Simulation summary

1. SrMgSbF in P4/nmm, (101) surface, ending in Sb over MgF, from the bulk band edges: HSE ionization energy 5.1 eV
2. BiGaO3 in Pcca, no. 54, (001) face, outermost layer half a plane of O, subsurface Ga, from the bulk band edges: HSE ionization energy 7.1 eV
3. Sm2(CN2)3 in C2/m, (010) surface, ending in Sm2(CN2)3 over Sm2(CN2)3, from the bulk band edges: r²SCAN (remark: 4f levels left out) ionization energy 5.5 eV
4. InF3 in R-3c, (01-15) surface, ending in half a plane of In over F, from the bulk band edges: HSE ionization energy 12.4 eV
5. wurtzite ZnSe in P63mc, (11-20) surface, ending in ZnSe over ZnSe, from the bulk band edges: r²SCAN ionization energy 5.9 eV; vs experiment: ZnSe (F-43m): ionisation energy 6.76 eV
6. stannite-type CuZn2GaSe4, (001) face, outermost layer half a plane of Zn, subsurface 2 Se, from the bulk band edges: HSE ionization energy 5.5 eV
7. TiV2O4 in Fd-3m, no. 227, (111) face, outermost layer half a plane of V, subsurface 4 O, from the bulk band edges: r2SCAN+U ionization energy 3.2 eV
8. pyrochlore yttrium hafnate in Fd-3m, no. 227, (211) face, outermost layer half a plane of YHfO, subsurface O, from the bulk band edges: r²SCAN ionization energy 5.2 eV